Computed values

compound, case, theory, remark, result
a-InGaO (In:Ga = 3:1), "O atom (neighbours In at 2.15 Å (which has 5 O), In at 2.16 Å (5 O), In at 2.30 Å (6 O), In at 2.33 Å (6 O); 1.95 Å from the defect) at an O vacancy (charge +2; the missing O was bonded to 4 In; nearest metals In at 2.0 Å, In at 2.2 Å, In at 2.3 Å, In at 3.0 Å and Ga at 3.2 Å), 1 eV broadening, energies calibrated against the measured ZnO peak", r2SCAN with a full core hole, not checked against measurements; a learned potential made the glass, O K-edge absorption intensity at the top of peak 1 of 4 (as a cross section) 1.15 Mb; X-ray absorption cross-section σ at the 2nd of 4 O K-edge peaks 0.79 Mb; absolute height of the 3rd of 4 oxygen K-edge absorption peaks 0.37 Mb; photoabsorption cross-section σ at O K-edge peak 4 of 4 0.42 Mb
a-InZnO (In:Zn = 1:3), "Zn atom (bonded to 4 O; to 5 O without the defect; 2.59 Å from the defect) at interstitial H (charge +1; as a hydroxyl; nearest metals Zn at 2.5 Å, Zn at 2.5 Å, Zn at 2.6 Å, Zn at 2.6 Å and Zn at 2.6 Å)", r²SCAN, such values missed their lab check; a learned potential made the glass; includes a lasting rearrangement of the glass, ⁶⁷Zn quadrupole coupling constant (C_Q) -15.9 MHz; asymmetry ηQ of the quadrupole coupling tensor 0.47
CoCl2 on Co(0001), -, rev-vdW-DF2, this method missed its lab check on binding energies, "harmonic-oscillator adsorption free energy at 10 Pa, 200 °C -2.09 eV; harmonic-oscillator adsorption free energy at 10 Pa, 300 °C -1.83 eV; harmonic-oscillator adsorption free energy at 10 Pa, 400 °C -1.57 eV"
"a-Al2O3 surface, F surface density 7.2 nm⁻²", "ligand transfer F* + Si(CH3)4 → CH3* + SiF(CH3)3, which hands CH3 to a top Al atom (originally bonded to 2 O and 2 F), surface area of 1.11 nm² per cell", RPBE//r2SCAN+rVV10, "r2SCAN+rVV10 missed its lab check on barriers; a higher saddle may lie on the way; one patch of a glass that a learned potential made; the surface is metastable, as it has a lower form", "energy barrier from the adsorbed state 1.32 eV; transition state energy with respect to the separated reactants 1.77 eV; activation energy of the reverse reaction, measured from the adsorbed products 1.11 eV; effective activation energy Ea,eff (largest uphill climb from any state to a later one, desorption included) 1.77 eV"